HISS+SOC run on C3 Ta2 W1 Zr1 (R3m) finished: calculated band gap = 0.00 eV
rev-vdW-DF2 run on In1 Li1 Mn2 Sn2 (Imma) finished: calculated band gap = 0.00 eV
r2SCAN+D3(BJ)-ATM run on C2 N2 (Pbca), at 2 GPa finished: calculated band gap = 4.41 eV
r2SCAN meta-GGA run on Ag1 Al6 Cu1 Ti4 (C2/m) finished: calculated band gap = 0.00 eV
DD-PBE0 run on sphalerite (ZnS), under biaxial strain of -1% in the (110) plane finished: calculated band gap = 3.41 eV; vs measured: unstrained ZnS (β, F-43m): band gap = 3.6 eV (0 K)
PBEsol+DMFT run on C5 Ti4 W1 (I4/m) finished: calculated band gap = 0.00 eV
DFT-LDA run on Ge1 Ru2 Zr1 (Fm-3m) finished: calculated band gap = 0.00 eV
DFT (PBEsol) run on As2 Ge1 Zn1 (R3m), lattice fixed to that of ZnSnAs2 finished: calculated band gap = 0.00 eV; vs measured: unstrained As2 Ge1 Zn1 (I-42d): band gap = 1.16 eV (thermal gap, extrapolated to 0 K, conductivity)
r2SCAN meta-GGA run on Mg3 Rh4 Zr1 (P4/mmm) finished: calculated band gap = 0.00 eV
HSE06 hybrid DFT run on In1 P1 S3 Se1 (P1), uniaxial [001] strain of +3%, laterally clamped finished: calculated band gap = 3.18 eV
DFT (PBEsol) run on La2 Mg1 (Cmcm), ε_biax = +1% in the (001) plane, all other strains zero finished: calculated band gap = 0.00 eV
HSE12s run on Co2 Sr1 Zr1 (P4/mmm) finished: calculated band gap = 0.00 eV
DFT-LDA run on Al3 Ir2 Ni1 Ti3 (P-62m), under biaxial strain of +1.5% in the (0001) plane finished: calculated band gap = 0.00 eV
HSE06@PBE run on Mg2NF (I41/amd), -1% biaxial strain in the (110) plane finished: calculated band gap = 3.57 eV
HSE06 hybrid DFT run on BaSrGe (F-43m) finished: calculated band gap = 0.58 eV
LDA (VWN) run on BaCu2GaGe (I-4m2) finished: calculated band gap = 0.00 eV